{"compound": "monoclinic HfO2", "space_group": "P21/c", "system": "interstitial Ta, charge 0, spin 1/2, about C1 symmetry, nucleus: Ta with 6 O at 2.07 to 2.35 Å and 3 Hf at 2.60 to 2.83 Å, part of the defect and with the most spin", "method": "HSE06", "remark": "transition-metal guests' couplings missed their lab check; the orbital term is left out, and may be large; the isotropic part lacks core polarization; in a test radical the isotropic part was over 25% off the all-electron value", "A_dip(¹⁸¹Ta) (A∥ = A_iso + 2A_dip) [MHz]": 108}
{"compound": "beta-Si3N4", "space_group": "P63/m", "system": "Ta on Si's site, charge 0, spin 1/2, about Cs symmetry, nucleus: Ta with 5 N at 1.94 to 2.73 Å, part of the defect and with the most spin", "method": "PBEsol on HSE06 geometries", "remark": "transition-metal guests' couplings missed their lab check; the orbital term is left out, and may be large; the isotropic part lacks core polarization", "A_dip(¹⁸¹Ta) (A∥ = A_iso + 2A_dip) [MHz]": 63.6}